DFT results

Si, complex formed by a C interstitial and a substitutional Pt impurity, charge +1, spin 1/2, about Cs symmetry, nucleus: Si with 4 Si at 2.34 to 2.36 Å, 3.19 Å from the atom with the most spin, mean of 2 alike by DD-PBE0 on HSE06 geometries => net spin within the atom's Voronoi cell 0.035 electrons
4H-SiC, native Si interstitial, 4H polytype, charge -1, spin 1/2, about C1 symmetry, nucleus: Si with 2 C at 1.84 to 1.87 Å and 4 Si at 2.04 to 2.55 Å, part of the defect, 2.04 Å from the atom with the most spin by DD-PBE0 on HSE06 geometries (remark: this charge is never the stable one) => net spin within the atom's Voronoi cell 0.027 electrons
beta-Si3N4 (P63/m), Mg on Si's site next to O on N's site, charge 0, spin 1/2, on the N site with 3 Si at a mean 1.74 Å, about C1 symmetry, nucleus: Si with 4 N at 1.72 to 1.74 Å, 1.74 Å from the atom with the most spin, the lower in isotropic coupling's size of 2 such by DD-PBE0 on HSE06 geometries => net spin within the atom's Voronoi cell 0.006 electrons
monoclinic HfO2 (P21/c, No. 14), native Hf interstitial, charge -1, spin 1/2, about C1 symmetry, nucleus: Hf with 6 O at 2.11 to 2.50 Å and 3 Hf at 2.61 to 2.84 Å, part of the defect and with the most spin by PBEsol on HSE06 geometries => net spin within the atom's Voronoi cell 0.210 electrons